| compound | symmetry | functional | remark | Pugh's ductility index (B/G) | compressional wave velocity [km s⁻¹] | shear wave velocity [km s⁻¹] | mean acoustic wave velocity [km s⁻¹] | Debye temperature θ_D [K] | minimum lattice thermal conductivity [W/m-K] |
|---|---|---|---|---|---|---|---|---|---|
| CuCa2Sr3 | Immm | DFT-r2SCAN | metallic, and in good metals electrons carry most of the heat | 1.81 | 3.35 | 1.89 | 2.10 | 177 | 0.32 |
| TiNiS2 | Pnma | DFT-r2SCAN | - | 1.63 | 6.53 | 3.80 | 4.21 | 505 | 1.3 |
| Co3LaSi7 | R-3c | DFT-r2SCAN | metallic, and in good metals electrons carry most of the heat | 1.32 | 7.40 | 4.54 | 5.02 | 621 | 1.6 |
| Pt8Ga2As | P4/mmm | DFT-r2SCAN | metallic, and in good metals electrons carry most of the heat | 2.99 | 4.33 | 2.08 | 2.34 | 280 | 0.76 |
| La2CuAu3Al4 | P-4m2 | DFT-r2SCAN | metallic, and in good metals electrons carry most of the heat | 2.67 | 4.22 | 2.11 | 2.37 | 258 | 0.63 |
| ZnFe(O2)F5 | Imma | r²SCAN+U | - | 1.64 | 4.41 | 2.56 | 2.84 | 354 | 0.93 |
| Y4Ni3Pt | Pmm2 | DFT-r2SCAN | metallic, and in good metals electrons carry most of the heat | 3.82 | 3.96 | 1.75 | 1.97 | 214 | 0.55 |
| Ir5W4Nb | P4/mmm | DFT-r2SCAN | metallic, and in good metals electrons carry most of the heat | 1.82 | 5.47 | 3.08 | 3.43 | 413 | 1.1 |